{"formula": "PdSbO4", "sg": "I41md", "xc": "r2SCAN+rVV10", "net spin moment [μ_B/atom]": 0.17}
{"formula": "HfOsGe", "sg": "P6̄2m", "xc": "r2SCAN", "net spin moment [μ_B/atom]": 0.00}
{"formula": "ordered CuIn₀.₅Al₀.₅Se₂", "sg": "I4̄", "xc": "r2SCAN", "net spin moment [μ_B/atom]": 0.00}
{"formula": "BaSnTeO₆", "sg": "P312", "xc": "r2SCAN", "net spin moment [μ_B/atom]": 0.00}
{"formula": "ScFeP", "sg": "Pnma", "xc": "r2SCAN", "net spin moment [μ_B/atom]": 0.67}
{"formula": "MgGa₂Te₂S₂", "sg": "R3̄m", "xc": "r2SCAN+rVV10", "net spin moment [μ_B/atom]": 0.00}
{"formula": "ScHf", "sg": "P6̄m2", "xc": "r2SCAN", "remark": "the magnetic order is undecided", "net spin moment [μ_B/atom]": 0.11}
{"formula": "K₂MgH₄", "sg": "I4/mmm", "xc": "r2SCAN", "net spin moment [μ_B/atom]": 0.00}
{"formula": "Ba2Ag2HfSe5", "sg": "C2/m", "xc": "r2SCAN+rVV10", "net spin moment [μ_B/atom]": 0.00}
{"formula": "Sc₂GeSe", "sg": "R3̄m", "xc": "r2SCAN+rVV10", "net spin moment [μ_B/atom]": 0.00}
{"formula": "Ti₄C₃N", "sg": "R3̄m", "xc": "r2SCAN", "net spin moment [μ_B/atom]": 0.00}
{"formula": "WC-type zirconium monosulfide", "sg": "P6̄m2", "xc": "r2SCAN", "net spin moment [μ_B/atom]": 0.00}
{"formula": "MgSbF₅", "sg": "P2₁/c", "xc": "r2SCAN", "net spin moment [μ_B/atom]": 0.00}
{"formula": "Fe₃SnC", "sg": "Pm3̄m", "xc": "PBEsol", "remark": "the magnetic order is undecided", "net spin moment [μ_B/atom]": 0.00}
{"formula": "Sr₂Rh₄PtB₄", "sg": "Fmmm", "xc": "r2SCAN", "net spin moment [μ_B/atom]": 0.00}
{"formula": "Ca₅Bi₂Se₂S₆", "sg": "P3̄m1", "xc": "r2SCAN+rVV10", "net spin moment [μ_B/atom]": 0.00}